Simulation summary

We ran r²SCAN on the W_Mo-N_i pair in Mo [Im3̄m] (supercell of 108 sites, pair distance 1.94 Å, 4 shared host neighbours, N with 5 neighbouring Mo) and found that its change in the relaxation volume on pairing is 0.3 Å³, its largest displacement of a host atom is 0.36 Å, its Bader charge of W is 0.15 e, its shortest W-Mo distance is 2.60 Å, its displacement of W off the lattice site is 0.36 Å and its Bader charge of N is -1.53 e.
We ran r²SCAN+rVV10 on a wurtzite Al₀.₆₇Sc₀.₃₃N(0001) capacitor with short-circuited Mo(110) electrodes (8 cation planes thick, ordered alloy with zigzag chains of the rarer cation, bcc Mo strained to fit the film, abrupt single-domain model, with Al in place of the metal of the electrode's first plane at its top interface, polarized away from the top interface) (remark: the same calculation in HSE06 missed its lab check; an electrode reconstructed) and found that its electron barrier (interface that the polarization points away from) is 0.74 eV, its electron barrier (interface that the polarization points toward) is 1.47 eV, its hole barrier (interface that the polarization points away from) is 2.68 eV and its hole barrier (interface that the polarization points toward) is 1.94 eV.
We ran rev-vdW-DF2//r²SCAN+rVV10 on the reaction S(g) → S(surface) on initially bare Si(100), with buckled dimers (p(2×2)), after adsorbing 6.8 S per nm² (1.18 nm² cell) (remark: r2SCAN+rVV10 missed its lab check on metals; a rebuilt layer, which a real surface needn't reach) and found that its mean reaction energy (from zero up to this coverage) is -4.83 eV.
We ran r²SCAN on nickel diffusing interstitially in RuSi [Pm3̄m] and found that its Bader charge of Ni (in the lowest state) is -1.01 e, its magnetic moment of Ni (in the lowest state) is 0 μB, its relaxation volume (in the lowest state) is 20.5 Å³, its shortest Ni-Si distance (in the lowest state) is 2.02 Å and its shortest Ni-Ru distance (in the lowest state) is 2.11 Å.
We ran HSE06 on r²SCAN geometries on a Zn atom (bonded to 4 O; 3.81 Å from the defect) at an O vacancy (charge +2; the missing O was bonded to 3 Ga and 1 Zn; nearest metals Ga at 1.9 Å, Ga at 2.3 Å, Zn at 2.5 Å, Ga at 2.8 Å and Ga at 3.0 Å) in amorphous Ga-Zn oxide (Ga:Zn = 5:1) (remark: such values missed their lab check; a learned potential made the glass; includes a lasting rearrangement of the glass) and found that its quadrupole coupling C_Q of ⁶⁷Zn is -22.1 MHz.
We ran RPBE//r²SCAN+rVV10 on the reaction Ga(C2H5)3(g) → Ga(C2H5)2* + C2H5* (dissociative adsorption; Ga(C2H5)2 goes to the As atom and C2H5 to the In atom) at two bonded surface atoms (bare In and bare As) on adsorbate-free InAs(110) (1.57 nm² simulation cell) (remark: not checked against measurements) and found that its adsorption energy before reaction (negative if bound) is 0.16 eV and its reaction energy (from the separated reactants to the product) is 0.12 eV.
We ran one-shot HSE06 on r²SCAN+rVV10 orbitals and geometries on an isolated slab with 6 metal-atom layers built from bulk P21/c HfO₂ in the (1̄11) orientation (with 2 H2O taken up on each face, doped with 1 Si for Hf per 44 Å² cell, dopants in the second cation layer) (remark: not checked against measurements; sensitive to the arrangement of H; the k-mesh can miss a band edge) and found that its ionisation energy (face near the dopants) is 6.60 eV, its ionisation energy (far face) is 7.29 eV, its electron affinity (face near the dopants) is 0.84 eV, its electron affinity (far face) is 1.53 eV and its theoretical band gap (counting any surface states) is 5.76 eV.
When osmium on the gallium site in beta-Ga₂O₃ [C2/m] (q = +2, S = 3/2, 6-fold coordinated Ga site with a mean O–Ga distance of 2.00 Å, approximate Cs symmetry) is calculated with r²SCAN on HSE06 geometries, the net spin on all the Ga atoms is 0.08 electrons, the net spin on all the O atoms is 0.93 electrons and the net spin on all the Os atoms is 1.99 electrons.
When a Si atom (bonded to 3 Si at 2.33 to 2.47 Å; 3.8 Å from the defect's centre; 4.3 Å into the Si from the interface) at a Si vacancy (charge 0; 4.6 Å into the Si from the interface) in a stack of HfO₂ on (001)-oriented Si is calculated with HSE06 (remark: one small model of the interface; atoms move off their sites; the defect has rebonded away from its first site), the intrinsic-atomic-orbital (IAO) charge of Si (ground state) is 0.03 e.
We ran PBEsol ΔSCF on r²SCAN geometries on a Hf atom (bonded to 6 O at 2.02 to 2.34 Å and 1 C at 2.23 Å; bonded to the added C; 3.1 Å into the monoclinic HfO2(010) from the electrode's outer plane) at C on O's site (1.5 Å outside the electrode's outer plane) in a stack of W(110)/m-HfO₂(010)/W(110) (+5.6 O/nm²) (remark: atoms' shifts narrowly missed their lab check; one small model of the interface; without the defect, a final state screened by an electron from the metal, up to 1 eV under the poorly screened one; a final state screened by an electron from the metal, up to 1 eV under the poorly screened one; the frozen core made Hf's shifts 21% too large in test molecules) and found that its core-level Hf 4f binding-energy shift (relative to the same atom without the defect) is -0.50 eV, its initial-state part of the Hf 4f shift (relative to the same atom without the defect) is -0.29 eV and its final-state (screening) part of the Hf 4f shift (relative to the same atom without the defect) is -0.21 eV.
When C on O's site next to Si on Zr's site in monoclinic ZrO2 [P21/c] (charge +1, spin 1/2, on the O site with 4 Zr at a mean 2.21 Å, about C1 symmetry, nucleus: C with 1 O at 1.43 Å, 1 Si at 1.86 Å and 2 Zr at 2.38 to 2.79 Å, part of the defect and with the most spin) is calculated with PBEsol on HSE06 geometries (remark: this charge is never the stable one), the isotropic ¹³C hyperfine coupling a is 77.5 MHz, the axial ¹³C hyperfine coupling b (A∥ = a + 2b) is 61.2 MHz and the net spin on the atom (in its Voronoi cell) is 0.665 electrons.
When a Ga atom (neighbours O at 1.86, 1.86, 1.89 and 2.19 Å; H at 1.74 Å; nearest metal Zn at 3.03 Å; 1.74 Å from the defect) at an O vacancy holding one H (charge 0; as H on metal; the missing O was bonded to 2 In and 1 Zn; nearest metals In at 2.0 Å, In at 2.0 Å, Zn at 2.2 Å, Ga at 2.9 Å and Ga at 3.0 Å) in InGaZnO₄ (amorphous) is calculated with HSE06 on r²SCAN geometries (remark: a learned potential made the glass; it may ionize in a larger cell; this form is never the stable one in HSE06), the net s spin on the atom (in its PAW sphere) is 0.004 electrons, the net p spin on the atom (in its PAW sphere) is 0.010 electrons and the net d spin on the atom (in its PAW sphere) is 0.004 electrons.
We ran r²SCAN on ruthenium on the aluminum site in ordered Ga₀.₇₅Al₀.₂₅P [P4̄3m] (alloy with ordered site occupancies) and found that its distance from the Ru atom to its nearest neighbour, P (charge +1) is 2.28 Å, its displacement of the Ru atom from the lattice site (charge +1) is 0.01 Å, its distance from the Ru atom to its nearest neighbour, P (charge 0) is 2.29 Å, its displacement of the Ru atom from the lattice site (charge 0) is 0.10 Å, its distance from the Ru atom to its nearest neighbour, P (charge -2) is 2.31 Å and its displacement of the Ru atom from the lattice site (charge -2) is 0.01 Å.
When a single cobalt adatom on Cu(100) whose surface layer is a quarter Pb is calculated with transition-state theory on RPBE with r²SCAN+rVV10's prefactor (remark: not checked against measurements; the adatom is metastable, as it's lower once it enters or rearranges the surface; the added element's arrangement is assumed; the prefactor is assumed, and may be tenfold off), the rate per path of exchange with a surface atom (25 °C) is 8.3e+08 s⁻¹, the rate per path of exchange with a surface atom (100 °C) is 4.5e+09 s⁻¹, the rate per path of exchange with a surface atom (250 °C) is 3.1e+10 s⁻¹ and the rate per path of exchange with a surface atom (400 °C) is 9e+10 s⁻¹.
We ran r²SCAN on HSE06 geometries on bismuth on the silicon site in α-quartz SiO₂ [P3₂21] (charge 0, spin 1/2, about C1 symmetry, nucleus: O with 1 Si at 1.60 Å and 1 Bi at 2.02 Å, 3.15 Å from the atom with the most spin) and found that its quadrupole coupling eQVzz/h of ¹⁷O is -5.85 MHz and its net spin on the atom (in its Voronoi cell) is 0.064 electrons.
When the removal of one surface atom as Pd(g) on Pd(111) surface carrying 22.9 adsorbed oxygen atoms per nm², with no termination before adsorption (in-plane supercell area: 0.79 nm2) is calculated with r²SCAN+rVV10 (remark: not checked against measurements; a rebuilt layer, which a real surface needn't reach; an upper bound; its electronic state is in doubt; r2SCAN+rVV10's magnetism here may be an artefact), the removal energy (at the easiest site found, with any ligands taken from the surface) is 5.22 eV.